Compound	Space group	Case	Method	Remark	Result
monoclinic ZrO2	P21/c	Ga on Zr's site next to Ga on Zr's site, charge -1, spin 1/2, about C1 symmetry, nucleus: O with 4 Zr at 2.15 to 2.29 Å, 2.85 Å from the atom with the most spin	hybrid DFT (HSE06)	this charge is never the stable one	l = 1 component of the spin population in the atom's PAW sphere 0.013 electrons
Tb-doped tetragonal (P42/nmc) HfO₂ with Tb on 18.8% of cation sites and compensating vacancies on 4.69% of O sites	-	stress-free, one quasi-random Hf26Tb6O61 cell	r²SCAN+rVV10	the tetragonal cell is distorted, and is tetragonal only on average; nearer to cubic than to tetragonal	⟨Z*⟩ of Tb 4.00 e; ⟨Z*⟩ of Hf 5.22 e; ⟨Z*⟩ of O -2.62 e
conversion of surface-bound N₂H₄ to surface-bound NH₂NH and one H adatom on Mo(321) with acac preadsorbed at an areal density of 1.8 nm⁻²	-	1.67 nm² cell, acac: acetylacetonate	harmonic transition-state theory on r²SCAN+rVV10//rev-vdW-DF2	the same calculation in rev-vdW-DF2 missed its lab check on clean surfaces' barriers; the layer has a lower arrangement that the search missed; any barrier to entering the layer is left out	log10 of the reactive uptake coefficient at 300 °C, excluding site blocking by the layer 0.0
[Ir(H₂O)₆]³⁺(aq) + C₃H₄N₂(aq) ⇌ [Ir(C₃H₄N₂)(H₂O)₅]³⁺(aq) + H₂O	-	ligand, in any protonation state: imidazole	ωB97M-V/SMD//B3LYP-D4 with no outer waters	this method missed its lab check; the method's mean absolute error on like measurements is 9.3 log units	base-10 logarithm of the binding constant K at 25 °C 14.7; standard free energy of reaction (ΔG°_r, 25 °C) -83.7 kJ/mol
AlH2(N(CH3)2) adsorbed on Al/Cu-terminated θ-CuAl2(101)	-	-	detailed balance with unit sticking on rev-vdW-DF2	this method missed its lab check on binding energies	log10(k_d/s⁻¹) for desorption at 200 °C -2.6; log10(k_d/s⁻¹) for desorption at 300 °C 0.9; log10(k_d/s⁻¹) for desorption at 400 °C 3.4
GaN(0001) with every outermost Ga singly capped (NH₂:NH₃ = 3:1), after adsorptive uptake of 3.8 HF nm⁻²	-	1.05 nm² cell	r²SCAN+rVV10	from a provisional projection; the polar slab has an unscreened field	mean F-Ga ICOHP for added F bonded to 1 Ga -6.26 eV; mean fluorine–gallium bond order (ICOBI) for added fluorine bound to 1 Ga 0.55
rhenium (Re)	P6₃/mmc	tungsten on a rhenium site at an I2-type (0001) stacking fault	DFT (r2SCAN)	not checked against measurements	segregation energy at the site closest to the fault plane (negative = bound) -0.239 eV
3C-silicon carbide	-	interstitial nickel atom, charge +1, 1 unpaired electron	HSE06 (partly with r²SCAN force constants) + T-matrix	not checked against measurements; the defect's scattering is probably a little low; a charged defect's resonance can depend on the cell's size; leaves out scattering by the defect's spin or reorientation	lowest phonon scattering resonance frequency (sharp or broad) from phase-shift analysis 4.0 THz
amorphous Sc2O3	-	one triplet O2 molecule, at one cell's bottleneck, in a ring of 4 Sc and 4 O atoms, centred 1.1 Å from the nearest atom of the undisturbed glass, closest contact O to Sc 2.21 Å	r²SCAN+rVV10	not checked against measurements; a learned potential made the glass; bonds of the glass change; the search can miss sites where the gas takes an electron or reacts; for the intact gas, which may also react with the glass; the gas is partly an ion, which semilocal DFT favours; some of the gas's spin passes to the glass; one of the path's saddles is unconfirmed, so the barrier may be too low; a lower path may be missing	gas permeation barrier, taken as the maximum insertion energy along the easiest path through the glass with respect to the free gas 3.11 eV; migration barrier from the lowest-energy site to the highest saddle point on the most favorable path through the glass 2.51 eV; zero-point energy correction to the permeation barrier 0.04 eV
(001)-oriented monoclinic HfO₂ after surface hydroxylation (7.6 × 10¹⁴ OH/cm² in bridging sites)	-	Hf atom (in Cl2Hf; bonded to 2 Cl, and to 3 O of the surface) of the adsorbed product of the step O-H* + O-HfCl3* → (O)2HfCl2* + HCl (earlier: HfCl4 binds at O-H and loses Cl as HCl), coverage 0.95 per nm²	r²SCAN ΔSCF on r²SCAN+rVV10 geometries	its lab check passed, but had no case like this; its calibration, in a metal, may not carry over; the product may have lower forms; less sure for a transition metal in a compound	E_B(Hf 4f7/2) (adsorbate-free surface E_vac = 0, calibrated to one experimental line) 21.64 eV
oxygen at an interstitial site near the junction of orthorhombic-phase Hf₀.₅Zr₀.₅O₂(100) and amorphous SiO₂	-	0.4 Å into the orthorhombic Hf0.5Zr0.5O2 from interface 1, bonded to 1 Hf + 2 O at charge +2, bonded to 1 Hf + 1 Si + 1 Zr at charge -2	hybrid DFT (HSE06)	one site in one model; the defect moves or rebonds away from this site; its depth differs with its charge; this method missed its lab check	spacing of the (q/q−1) and (q+1/q) charge transition levels, U_eff = ε(q/q−1) − ε(q+1/q), at q = +1 0.06 eV; spacing of the (q/q−1) and (q+1/q) charge transition levels, U_eff = ε(q/q−1) − ε(q+1/q), at q = 0 1.17 eV
polar Pca2_1 ZrO₂(001) slab between the N faces of two HfN(111) electrodes shorted together	-	8 cation planes thick, rock-salt HfN strained to fit the film, abrupt single-domain model, polarization counted from cubic fluorite	r²SCAN+rVV10	not checked against measurements; an electrode reconstructed	out-of-plane electric field in the film (negative when opposite to the polarization) 0.4 MV/cm
yttrium diffusion along the Σ11 (113)[11̄0] symmetric tilt grain boundary in face-centered cubic iridium	-	-	DFT (PBEsol)	the same calculation in r2SCAN missed its lab check	migration energy of the Y–vacancy pair on Ir sites along [11̄0] 3.51 eV; migration energy of the Y–vacancy pair on Ir sites along [332̄] 4.26 eV
gallium zinc oxide (amorphous, 5 Ga per 1 Zn)	-	O atom (bonded to 2 Ga and 1 Zn; 3.57 Å from the defect) at an O vacancy (charge +2; the missing O was bonded to 3 Ga; nearest metals Ga at 2.2 Å, Ga at 2.5 Å, Ga at 2.6 Å, Ga at 3.1 Å and Zn at 3.1 Å)	LAK on r²SCAN geometries	such values missed their lab check; a learned potential made the glass	C_Q(¹⁷O) 4.57 MHz
InP	F-43m	In vacancy at the P core of the perfect 60° dislocation, Burgers vector 1/2⟨110⟩, line along ⟨110⟩, glide plane (111), core structure: glide set, with a 5/7 ring and a single period, one defect per 16.7 Å of line	DFT (r2SCAN)	this method missed its lab check in Si; the core shifts or is rebuilt, so it depends on the defects' spacing; includes the potential of a charged line, which depends on the cell; a neighbour fills the vacancy at the core or in the bulk	defect–dislocation binding energy for q = +1, positive for attraction 1.87 eV
copper (Cu)	Fm3̄m	randomly distributed In_Cu substitutional defects, 25.0 per 100 lattice sites	r²SCAN on PBEsol geometries	the lattice partly rebuilt itself on relaxing; a cell changed shape, which a film might not allow	rough proportion of the projected density of states (PDOS) at the Fermi energy due to copper 69 %; rough proportion of the projected density of states (PDOS) at the Fermi energy due to indium 31 %
niobium disilicide (NbSi₂)	P6₂22	vanadium diffusion by exchange with a vacancy, on Nb's site, paired with a vacancy of Nb, rich limits set by the pure elements or spontaneous vacancies, ignoring other compounds	DFT (r2SCAN)	this method missed its lab check; an upper bound; diffusion in real samples may be far faster	activation energy for diffusion including vacancy formation in the niobium-rich limit 8.85 eV; activation energy for diffusion including vacancy formation in the silicon-rich limit 7.25 eV
amorphous phase of La₂Si₂O₇	-	reaction Si-O + H2 → Si-H + H-O of one molecule with one Si-O bond, at one 1.63 Å bond picked for a low transition state, with the attacked Si bonded to 4 O, and the leaving O to 1 Si and 2 La at angles of 99° and 124° to the bond	r²SCAN on r²SCAN+rVV10 geometries	not checked against measurements; a learned potential made the glass; other bonds change too; the search is unsure in glasses with a metal; includes a lasting rearrangement of the glass	relative energy ΔE of the reactant complex (free gas + empty glass = 0) 0.96 eV
rutile TiO2 with 1 Gd for Ti and 1 F for O in 16 formula units	-	lowest arrangement found, stress-free, space group Cm, the ideal rutile cell's axes a ≤ b	r²SCAN+rVV10	not checked against measurements; the rutile cell can't hold a distortion that may lower it; the cell is polar, so this may be a frozen ferroelectric's response; undoped rutile TiO2 comes out much too soft; includes local shifts around the defects	formal-charge ionic polarization 8.6 μC/cm2
O at an interstitial site in amorphous In-Ga-Zn oxide (In:Ga:Zn = 2:1:2 at. ratio)	-	at a site where it rests at charge 0 as a peroxide ion, with O bonded to Ga at 2.12 Å, In at 2.23 Å, and O bonded to Ga at 1.94 Å, Zn at 1.97 Å	HSE06 (relaxed in HSE06)	a learned potential made the glass; not checked against measurements, and a related check on crystals missed; one site in one model; includes a lasting rearrangement of the glass; the glass itself moved as HSE06 relaxed it	(0/-1) CTL below the CBM 0.58 eV; (-1/-2) CTL below the CBM 1.40 eV; (0/-1) CTL above the VBM 1.85 eV; (-1/-2) CTL above the VBM 1.02 eV
the gas-phase protolysis Hf(OH)I3 + H2O → Hf(OH)2I2 + HI	-	-	transition-state theory with Eckart tunneling on r²SCAN-D4//ωB97X-D3(BJ)	the same calculation in ωB97M-V missed its lab check on rates	log₁₀ of the second-order rate constant (cm³ molecule⁻¹ s⁻¹) in the infinite-pressure limit at 100 °C -15.1; log₁₀ of the second-order rate constant (cm³ molecule⁻¹ s⁻¹) in the infinite-pressure limit at 200 °C -14.6; log₁₀ of the second-order rate constant (cm³ molecule⁻¹ s⁻¹) in the infinite-pressure limit at 300 °C -14.3; log₁₀ of the second-order rate constant (cm³ molecule⁻¹ s⁻¹) in the infinite-pressure limit at 400 °C -14.0
gaseous Zr2(C7H17N2O)2(OEt)6 (C7H17N2O has SMILES CN(C)CC([O-])CN(C)C)	-	from the crystal with space group P-1, 2 formula units per primitive cell, hypothetical packing copied from the Ti analogue, an ordered model of a disordered crystal	rev-vdW-DF2	-	electric dipole moment 0.43 D; average Zr–O bond length 2.072 Å; average Zr–N bond length 2.542 Å; mean Zr···Zr distance of bridged pairs 3.590 Å
the reaction RuF4* → RuF3* + F* on Al/Ru-terminated RuAl(110)	-	-	RPBE//rev-vdW-DF2	this method puts whole depositions too far uphill	reaction energy E_rxn, non-interacting separate adsorbates -0.73 eV
amorphous Ga₂O₃ with one added water molecule (intact or forming two hydroxyl groups)	-	at a site beside a void where it rests at charge 0 as two hydroxyls, with O bonded to Ga at 1.89 Å, Ga at 2.10 Å, and O bonded to Ga at 1.87 Å, Ga at 1.90 Å	HSE06 (relaxed in HSE06)	a learned potential made the glass; not checked against measurements, and a related check on crystals missed; one site in one model; includes a lasting rearrangement of the glass	dissociation energy ΔE_diss (intact molecule → two hydroxyls) -0.65 eV
amorphous In-Ga-Zn oxide (In:Ga:Zn = 5:1:6)	-	In atom (bonded to 4 O; to 5 O without the defect; 3.52 Å from the defect) at two interstitial H from a split H2 (charge 0; as one H on metal and a hydroxyl; the metals nearest to either H are Zn at 1.7 Å, Zn at 1.8 Å, In at 2.7 Å, Zn at 2.7 Å and Zn at 2.7 Å)	DFT (r2SCAN)	not checked against measurements; a learned potential made the glass; with the core hole its sign may differ	initial-state In 1s core-level binding energy shift relative to the In average in the defect-free film 0.17 eV; initial-state ΔBE(In 1s) vs. the same atom without the defect 0.00 eV
dangling bond on an As atom back-bonded to one As, one Ga and one In, near the interface between Al₂O₃ and In₀.₅Ga₀.₅As(001) terminated by As	-	1.4 Å into the In0.5Ga0.5As from interface 2, the lower As-terminated (001) face of In0.5Ga0.5As against Al2O3, total charge 0, reaction: As• + HCl → As-Cl + H	r²SCAN+rVV10	one path at one site in one model; not checked against measurements	total-energy change from separated reactants to separated products 1.60 eV
CoH(PF₃)₂ adsorbed on CoSi₂(110) exposing both Co and Si atoms	-	-	RPBE//rev-vdW-DF2	the same calculation in rev-vdW-DF2 missed its lab check	energy of formation from Co(s), HF(g), PH₃(g) and H₂(g) -3.56 eV
hydroxylated (101) face of α-cristobalite SiO₂ with 4.9 OH nm⁻² present as single silanols	-	band of the bend of OH bonded to Si (mixed with the Si-O stretch of OH bonded to Si; motion of the slab's own bonds; one mode per cell) at the reacting site before the step O-H* + Si(nPr)Cl3 → O-Si(nPr)Cl2* + HCl, 1.6 nm² cell	rev-vdW-DF2	not checked against measurements	infrared intensity I_⊥ (per cell, field perpendicular to the surface plane) 11 km/mol
OsAl	Pm-3m	Mn migration by the vacancy mechanism, on Os's site, paired with a vacancy of Os, rich limits set by the pure elements or spontaneous vacancies, ignoring other compounds	RPBE on r²SCAN geometries	the same calculation in r2SCAN missed its lab check; an upper bound; diffusion in real samples may be far faster	activation energy for diffusion including vacancy formation in the osmium-rich limit 3.97 eV; activation energy for diffusion including vacancy formation in the aluminum-rich limit 3.24 eV
H at an interstitial site in amorphous In-Si-Zn oxide (In:Si:Zn = 3:1:2 at. ratio)	-	charge +1, as a hydroxyl whose O is bonded to Zn at 2.06 Å, In at 2.20 Å, In at 2.26 Å, with the next O 1.58 Å from H	DFT (r2SCAN)	a learned potential made the glass; this method's wavenumbers just missed their lab check	harmonic O–H bond-stretching wavenumber 2709 1/cm; O–H bond distance 1.016 Å; Bader charge of the hydrogen atom 0.61 e
aqueous-phase dissociation according to [Ce(H₂PO₄)₂(H₂O)₆]⁺ ⇄ H⁺ + [Ce(HPO₄)(H₂PO₄)(H₂O)₄] + 2 H₂O	-	ligand, in any protonation state: phosphate	ωB97M-V/C-PCM//B3LYP-D4 with no outer waters and a literature proton hydration energy	the same calculation in ωB97M-V/SMD missed its lab check	pKa (25 °C) 6.2
O at an interstitial site in amorphous In-Ga-Zn oxide (In:Ga:Zn = 1:1:2 at. ratio)	-	at a site where it rests at charge 0 as a peroxide ion, with O bonded to Ga at 1.89 Å, Ga at 1.97 Å, and O bonded to Zn at 2.10 Å, In at 2.14 Å	DD-PBE0	a learned potential made the glass; not checked against measurements, and a related check on crystals missed; one site in one model; includes a lasting rearrangement of the glass	(0/-2) CTL below the CBM 1.67 eV